crystal; space group; system; method; remark; static k value; lab value
rhombohedral Hf1 O6 Si1 Zn2; R3; -; r²SCAN+D3(BJ)-ATM; -; 24.6; -
trigonal S1 Se5 Zn6; P31m; -; DFT (r2SCAN); -; 9.1; -
TlSbTeO6; P312; +1% biaxial strain in the (0001) plane; DFT-PBEsol; -; 11.3; -
Mg2LaTaO6; R-3; -; DFT (r2SCAN); -; 42.6; -
rhombohedral ordered SnSe0.5S1.5; R-3m; -1.2% biaxial strain parallel to (0001); DFT (r2SCAN); doubtful; 13.2; -
tetragonal Al2 B1 Ga1 N4; I-42m; -1% biaxial strain parallel to (001); DFT-PBEsol; -; 9.5; -
trigonal francium potassium fluoride FrK2F3; P-3m1; uniaxial strain ∥ [0001]: +2.4%, transverse dimensions constant; SG4; -; 9.4; -
CaAgPO4; I-4; -; DFT-PBEsol; -; 7.0; -
rhombohedral sodium lead mercury chloride Na2PbHgCl6; R3; -; DFT-PBEsol; -; 12.4; -
rhombohedral magnesium mercury zinc sulfide Mg2HgZnS4; R3m; -; DFT (r2SCAN); -; 9.5; -
tetragonal Ag1 B2 Cu1 S4; I-4; -; r²SCAN+D4; -; 9.2; -
monoclinic Ag3 Nb1 S2 Se1 Te1; Cm; -2% biaxial strain parallel to (001); DFT (r2SCAN); -; 6.0; -
Cs2RbKCl4; P2/m; -; r²SCAN+D3(BJ); -; 5.0; -
monoclinic Br1 Cd1 S2 Sb1; C2/m; -; DFT-PBEsol; -; 41.8; -
Li2AcAlTe3S; Cm; -; DFT (r2SCAN); -; 13.7; -
cubic Be4 O1 S3; P-43m; -; AM05; -; 8.5; -
tetragonal scandium hafnium tantalum oxide ScHfTaO6; P42nm; -; r²SCAN+D3(BJ)-ATM; -; 30.2; -
wurtzite-stannite Cu2ZnSiS4; -; under 2.5 GPa; DFT (r2SCAN); -; 8.6; -
YSbS3; P21/m; -; DFT-PBEsol; doubtful; 29.3; -
tetragonal Ag1 Ga1 Ge1 Se4; I-4; ε_[100] = +2.4%, uniaxial; DFT-PBEsol; doubtful; 12.3; -
tetragonal ordered Mg0.6Zn0.4Se; I-4m2; ε_[110] = +2%, uniaxial; DFT (r2SCAN); -; 7.8; -
Li2InGaTe4; I-4; -; DFT-PBEsol; -; 10.1; -
tetragonal ordered AlP0.4As0.6; I-4m2; +1% biaxial strain parallel to (110); DFT (r2SCAN); -; 10.0; -
rhombohedral Ba2 O6 Sb1 Y1; R-3; -; GAM; -; 26.1; Ba2 O6 Sb1 Y1 (cubic, Fm-3m): static permittivity = 25